a-SiO$_{2}$ slab with 4.1 surface OH per nm², reaction O-H* + MoO2Cl2 → O-MoO2Cl* + HCl at a full inhibitor layer of hexamethyldisilazane (bound by SiMe3(NHSiMe3) + H* → SiC3H9* + SiC3H11N; 2.8 per nm²), less one molecule per cell,, surface cell area 1.45 nm², p = 10 Pa by transition-state theory on ωB97M-V//r2SCAN+rVV10 (remark: not checked against measurements; one patch of a glass that a learned potential made; the slab has a lower form; with estimated vibrations) → Arrhenius activation energy of the reaction from the adsorbed state at 400 °C 0.73 eV, log10 k$_{fwd}$ (k$_{fwd}$ in s⁻¹, adsorbed reactant) at 400 °C 6.8, log10 k$_{r}$ (reverse reaction, k$_{r}$ in s⁻¹) at 400 °C 8.2, Arrhenius activation energy of the gaseous product's desorption step, 400 °C 0.37 eV, log10 k$_{des}$ (k$_{des}$ in s⁻¹) for the gaseous product at 400 °C 12.4, log10 of the reactive sticking probability at 400 °C -6.6
bare (110) face of tungsten, reaction Hf(NMe2)4 → C8H23HfN4* + H* (by C-H scission; Hf(NMe2)4 = tetrakis(dimethylamido)hafnium) at a full inhibitor layer of 1,2,4-triazole (bound by triazole → C2H3N3*; 2.7 per nm²), surface cell area 1.48 nm², p = 10 Pa by transition-state theory on optB88-vdW//r2SCAN+rVV10 (remark: not checked against measurements; with estimated vibrations) → Arrhenius activation energy of the reaction from the adsorbed state at 250 °C 0.30 eV, log10 k$_{fwd}$ (k$_{fwd}$ in s⁻¹, adsorbed reactant) at 250 °C 10.2, log10 k$_{r}$ (reverse reaction, k$_{r}$ in s⁻¹) at 250 °C 7.7, log10 of the reactive sticking probability at 250 °C 0.0
amorphous Si$_{3}$N$_{4}$ with 4.3×10¹⁴ cm⁻² NH$_{2}$ and 4.3×10¹⁴ cm⁻² NH, reaction [C2H3O2]* + HfCp2Cl2 → Cl* + [C2H3O2]Hf(C5H5)2Cl (HfCp2Cl2 = dichlorobis(cyclopentadienyl)hafnium) at a full inhibitor layer of acetic acid (bound by AcOH + NH2* → C2H3O2* + NH3; 4.3 per nm²), less one molecule per cell,, surface cell area 1.16 nm², p = 10 Pa by transition-state theory on ωB97M-V//r2SCAN+rVV10 (remark: not checked against measurements; its edge-sharing tetrahedra may be unusually reactive; one patch of a glass that a learned potential made; the slab has a lower form; with estimated vibrations) → Arrhenius activation energy of the reaction from the adsorbed state at 250 °C 2.60 eV, log10 k$_{fwd}$ (k$_{fwd}$ in s⁻¹, adsorbed reactant) at 250 °C -13.7, log10 k$_{r}$ (reverse reaction, k$_{r}$ in s⁻¹) at 250 °C -6.4, Arrhenius activation energy of the gaseous product's desorption step, 250 °C 0.89 eV, log10 k$_{des}$ (k$_{des}$ in s⁻¹) for the gaseous product at 250 °C 11.4, log10 of the reactive sticking probability at 250 °C -20.9